Simulation summary

scalar-relativistic CCSD(T) run on single gas-phase pair of neutral K and Y atoms, lowest-lying state found, central collision (b = 0), energy in the centre-of-mass frame (remark: not checked against measurements) finished: distance of closest approach r_0 at E = 1000 eV = 0.554 angstrom
PBE0-D3(BJ)//ωB97X-D3(BJ) run on gas-phase dissociative electron attachment e⁻ + Ru(CO)2(CNMe) → Ru(CO)(CNMe)⁻ + CO, CNMe: methyl isocyanide (remark: not checked against measurements) finished: minimum energy thermochemically required for the reaction at 0 K = 1.03 eV
optB88-vdW//rev-vdW-DF2 run on the reaction dmap* + H2O* → Hdmap* + OH* on Cu(111), Hdmap: 1-dimethylamino-2-propanol, dmap: 1-dimethylamino-2-propoxide (remark: the same calculation in rev-vdW-DF2 missed its lab check; the top lies below the separated reactants or products) finished: activation barrier with respect to the separately adsorbed reactants = 0.21 eV
HSE06 ΔSCF on r2SCAN geometries run on cubic diamond (carbon), Sn-vacancy complex, charge -2, atom: C with 3 C at 1.51 Å and 1 Sn at 2.09 Å, 2.1 Å from the defect (remark: such values missed their lab check) finished: ΔBE(C 1s) vs. defect-free bulk = -3.85 eV
scalar-relativistic r2SCAN run on an isolated pair of neutral F and Co atoms, lowest electronic state found, spin-unrestricted finished: net unpaired electron count at an internuclear distance of 0.4 Å = 2, net unpaired electron count at an internuclear distance of 0.45 Å = 2, net unpaired electron count at an internuclear distance of 0.5 Å = 2, net unpaired electron count at an internuclear distance of 0.6 Å = 2, net unpaired electron count at an internuclear distance of 0.7 Å = 2, net unpaired electron count at an internuclear distance of 0.8 Å = 2
scalar-relativistic MP2 run on single gas-phase pair of neutral Ta and Tl atoms, most stable electronic state found, E = 0 for the dissociated atoms (remark: not checked against measurements; lacks spin-orbit coupling, which matters here) finished: interaction energy at a separation of 2 Å = 3.436 eV, interaction energy at a separation of 2.2 Å = 0.365 eV, interaction energy at a separation of 2.4 Å = -0.764 eV, interaction energy at a separation of 2.6 Å = -1.180 eV
r2SCAN-D4//ωB97X-D3(BJ) run on gas-phase dissociative ionization e⁻ + TiCp(OH)2 → TiCp(OH)⁺ + OH + 2 e⁻ (remark: not checked against measurements) finished: minimum energy thermochemically required for the reaction at 0 K = 11.00 eV
CCSD(T)//ωB97X-D3(BJ) run on gas-phase dissociative ionization e⁻ + GeH2(NCMe) → GeH(NCMe)⁺ + H + 2 e⁻, NCMe: acetonitrile (remark: not checked against measurements) finished: minimum energy thermochemically required for the reaction at 0 K = 9.08 eV
r²SCAN run on hafnium oxide (HfO2) (space group P21/c), (100)-oriented surface, baddeleyite structure, axes a < b < c, β = 100°, 20.2 Å slab, relaxed in the 1×1 cell, cut between atomic planes 0.72 Å apart, with O outermost on both sides, for the O atom 1.78 Å below the outermost atom finished: outward displacement from the ideal bulk position = 0.06 angstrom, lateral atomic relaxation from the bulk-truncated position = 0.02 angstrom, net Bader charge = -1.38 e, shortest oxygen-hafnium distance = 2.179 angstrom
LAK on r2SCAN geometries run on amorphous In-Ga-Zn oxide (In:Ga:Zn = 1:3:2), O atom (bonded to 3 Ga; 2.75 Å from the defect) at an O vacancy holding two H (charge +2; as one H on metal and a hydroxyl; the missing O was bonded to 2 Ga and 1 Zn; nearest metals Ga at 1.7 Å, Zn at 1.9 Å, Ga at 2.5 Å, Ga at 3.1 Å and In at 3.5 Å) (remark: such values missed their lab check; a learned potential made the glass) finished: ¹⁷O QCC (C_Q) = 5.15 MHz
RPBE//r2SCAN+rVV10 run on bare amorphous InGaZnO4, etch step CHF3(g) → CHF2 (on 1 O) + F (on 1 Ga) (CHF3 breaking its C-F bond), 1.16 nm² cell (remark: not checked against measurements; a lower path may exist; one patch of a glass that a learned potential made) finished: barrier height measured from the adsorbed state = 1.90 eV, transition-state energy vs. reactants at infinite separation = 1.87 eV, energy barrier for the back reaction = 2.94 eV
transition-state theory on rev-vdW-DF2//r2SCAN+rVV10 run on bare W(110) slab, NH3 adsorbed on a full inhibitor layer of butanethiol (bound by BuSH → C4H9* + S* + ½ H2; 2.7 per nm²), 1.48 nm² supercell, gas pressure 10 Pa (remark: r2SCAN+rVV10 missed its lab check on layers' densities and losses; includes a rearrangement of the surface) finished: log10 θ_mol,eq (fractional, non-reactive) at 250 °C = -10.4